First-principles data

SiC (P63mc), Si-site Mo impurity at the basal 90° Shockley partial dislocation with C core, 4H polytype, Burgers vector 1/3⟨1-100⟩, line along ⟨11-20⟩, glide plane (0001), core structure: glide set, with the single-period reconstruction, one defect per 12.3 Å of line by HSE06 on r2SCAN geometries (remark: not checked against measurements) -> most stable charge state (at the core, Fermi level at mid-gap) 0.00 e, most stable charge state (in the bulk, Fermi level at mid-gap) 0.00 e, transition level above the bulk valence band (+2/+1, at the core) 0.72 eV, transition level above the bulk valence band (+1/0, at the core) 0.78 eV, transition level above the bulk valence band (0/-1, at the core) 2.24 eV, transition level above the bulk valence band (+2/+1, in the bulk) 0.54 eV
GaSb (F-43m), oxygen interstitial at the Sb-core 30-degree Shockley partial, Burgers vector 1/6⟨112⟩, line along ⟨110⟩, glide plane (111), core structure: glide set, with its core atoms paired along the line, one defect per 17.3 Å of line by HSE06 on r2SCAN geometries (remark: not checked against measurements; an electronic state is unsure) -> most stable charge state (at the core, Fermi level at mid-gap) 0.00 e, most stable charge state (in the bulk, Fermi level at mid-gap) 0.00 e, transition level above the bulk valence band (0/-2, at the core) 0.55 eV